First-principles data

We ran r2SCAN+rVV10 on a single Ru adatom on Ta(110) with Mn in a quarter of its top layer (remark: this method missed its lab check on metal adatoms; the clean slab's structure differs between functionals; the added element's arrangement is assumed) and found that its adsorption energy from the free atom (negative if bound) is -6.679 eV.

When Au adatom on monolayer MoS2, biaxial tensile strain ε = 1.5%, single-adatom limit is calculated with DFT-PBEsol (remark: the same calculation in r2SCAN+rVV10 missed its lab check on metal adatoms), the adsorption energy from the free atom (negative if bound) is -1.034 eV.

We ran r2SCAN+rVV10 on a single Co adatom on Mo(110) with Ir in a quarter of its top layer (remark: this method missed its lab check on metal adatoms; the added element's arrangement is assumed) and found that its adsorption energy from the free atom (negative if bound) is -4.347 eV.

When a single S adatom on Al(110) is calculated with RPBE (remark: not checked against measurements), the adsorption energy from the free atom (negative if bound) is -4.588 eV.